Calculated properties

crystal & symmetry & method & remark & density of states within about 0.2 eV of the Fermi energy [states/eV per atom] \\
\hline
Cd$_{3}$IrTa$_{4}$ & Pmmm & DFT-LDA & - & 0.597 \\
Sn4CGe3 & P3m1 & HSE & doubtful & 0.095 \\